Simulation summary

| Formula | Symmetry | Case | Theory | Remark | Result |
|---|---|---|---|---|---|
| molybdenite (molybdenum(IV) sulfide) | P63/mmc | chlorine-tantalum pair (Cl_{S}–Ta_{Mo}) | HSE06 hybrid DFT | shallow levels aren't counted | highest stable charge 0 e; lowest stable charge -1 e |
| cubic Y2O3 | Ia-3 | Ca on Y's site next to interstitial H | HSE06 hybrid DFT | shallow levels aren't counted | highest stable charge 1 e; lowest stable charge -2 e |
| m-hafnium dioxide | - | lanthanum-sulfur pair (La_{Hf}–S_{O}) | HSE06 hybrid DFT | the host may rearrange around La_Hf–S_O(+7); La_Hf–S_O(+7) may not be converged; a level of La_Hf–S_O may be missing; shallow levels aren't counted | highest stable charge 7 e |
| α-quartz silicon dioxide | P3221 | aluminum-gallium pair (Al_{Si}–Ga_{Si}) | HSE06 hybrid DFT | the host may rearrange around Al_Si–Ga_Si(+1); shallow levels aren't counted | highest stable charge 1 e |
| zinc-blende ZnS | F-43m | silver replacing zinc | HSE06 hybrid DFT | shallow levels aren't counted | highest stable charge 1 e; lowest stable charge -1 e |
| 4H-SiC | P63mc | vacancy of C next to interstitial H | HSE06 hybrid DFT | shallow levels aren't counted | highest stable charge 3 e; lowest stable charge -1 e |
| Si2N2O | Cmc21 | C on N's site next to N on O's site | HSE06 hybrid DFT | shallow levels aren't counted | highest stable charge 2 e; lowest stable charge -2 e |
| beta-Ga2O3 | C2/m | Be on Ga's site next to S on O's site | HSE06 hybrid DFT | shallow levels aren't counted | highest stable charge 3 e; lowest stable charge -1 e |
| silicon-I | - | vacancy-lithium pair (Va_{Si}–Li_{i}) | HSE06 hybrid DFT | shallow levels aren't counted | highest stable charge 1 e |
| alpha-aluminium oxide | R-3c | carbon-yttrium pair (C_{Al}–Y_{Al}) | HSE06 hybrid DFT | the host may rearrange around C_Al–Y_Al(+3); shallow levels aren't counted | highest stable charge 3 e |
| monoclinic ordered Hf0.5Zr0.5O2 | Pc | aluminum-tungsten pair (Al_{Hf}–W_{Hf}), modeled as an ordered alloy | HSE06 hybrid DFT | shallow levels aren't counted | highest stable charge 2 e |
| alpha-quartz germanium oxide | - | titanium replacing germanium | HSE06 hybrid DFT | shallow levels aren't counted | highest stable charge 1 e; lowest stable charge 0 e |
| cubic diamond (carbon) | - | boron-germanium pair (B_{C}–Ge_{C}) | HSE06 hybrid DFT | shallow levels aren't counted | highest stable charge 1 e; lowest stable charge -1 e |
| hexagonal gallium(III) nitride | - | manganese-hydrogen pair (Mn_{Ga}–H_{i}) | HSE06 hybrid DFT | shallow levels aren't counted | highest stable charge 2 e; lowest stable charge 0 e |
| β-silicon nitride | - | oxygen-oxygen pair (O_{i}–O_{i}) | HSE06 hybrid DFT | O_i–O_i can rearrange into a lower defect; shallow levels aren't counted | highest stable charge 0 e |
| rutile (titania) | - | fluorine-niobium pair (F_{O}–Nb_{Ti}) | HSE06 hybrid DFT | sensitive to the host's soft mode; shallow levels aren't counted | highest stable charge 2 e; lowest stable charge 0 e |
| ZB indium(III) phosphide | - | selenium-tin pair (Se_{P}–Sn_{In}) | HSE06 hybrid DFT | shallow levels aren't counted | highest stable charge 2 e; lowest stable charge 0 e |
| bixbyite indium sesquioxide | - | aluminum-zinc pair (Al_{In}–Zn_{In}) | HSE06 hybrid DFT | the host may rearrange around Al_In–Zn_In(+1); shallow levels aren't counted | highest stable charge 1 e |
| wurtzite zinc(II) oxide | - | tin-vacancy pair (Sn_{Zn}–Va_{O}) | HSE06 hybrid DFT | Sn_Zn–v_O(+4) may not be converged; shallow levels aren't counted | highest stable charge 4 e |
| cubic boron nitride (BN) | F-43m | carbon replacing boron | HSE06 hybrid DFT | shallow levels aren't counted | highest stable charge 1 e; lowest stable charge -1 e |
| wurtzite aluminum nitride | - | oxygen-sulfur pair (O_{N}–S_{N}) | HSE06 hybrid DFT | shallow levels aren't counted | highest stable charge 2 e; lowest stable charge 0 e |
| tungstenite (tungsten disulphide) | P63/mmc | tantalum-vacancy pair (Ta_{W}–Va_{W}) | HSE06 hybrid DFT | shallow levels aren't counted | highest stable charge -1 e |
| hexagonal La2O3 | P-3m1 | Al on La's site next to N on O's site | HSE06 hybrid DFT | the host may rearrange around Al_La–N_O(+7); Al_La–N_O(+7) may not be converged; shallow levels aren't counted | highest stable charge 7 e |
| cubic boron arsenide | F-43m | carbon-vacancy pair (C_{As}–Va_{As}) | HSE06 hybrid DFT | C_As–v_As(0) can rearrange into a lower defect; shallow levels aren't counted | highest stable charge 0 e |